## Zn<sub>2</sub>AgPt<sub>2</sub>, thin (100)-oriented layer, ~7 Å thick, indexed on the ordered crystal's axes, outermost Pt replaced by Ni
MVS results
work function: 4.2 eV

## Au<sub>6</sub>Si [R-3]
DFT (PBEsol) results
remark: doubtful
lattice constant a: 11.66 Å
mean distance to the nearest neighbour: 2.562 Å

## AgS<sub>2</sub> [P2/c]
DFT-LDA results
calculated widest gap near the Fermi level: 0.691 eV
calculated gap between filled and empty levels: 0.000 eV

## In<sub>2</sub>PSb [Cm], (010) surface plane, t<sub>film</sub> = 10.9 Å
PET-OMat-S (machine-learned potential) results
surface energy: 0.4 J/m2